DFT results

At the LDA on r2SCAN+rVV10 geometries level, a free-standing (100) film of 6 cation layers cut from antipolar orthorhombic (Pbca) ZrO2 (indexed on a 10.1 × 5.3 × 5.1 Å cell, with 2 NH3 taken up on each face per 27 Å² cell) (remark: not checked against measurements; the bare film is only metastable) shows an energy change from the bare film (per NH3 taken up, negative if favorable) of -1.589 eV.
At the r2SCAN+rVV10 level, a free-standing HfO2 slab (parent phase: antipolar orthorhombic Pbca, orientation: (100), cation layers: 6) (indexed on a 10.0 × 5.2 × 5.0 Å cell, with 3 H2O taken up on each face per 26 Å² cell) (remark: this method missed its lab check; the bare film is only metastable) shows an energy change from the bare film (per H2O taken up, negative if favorable) of -1.570 eV.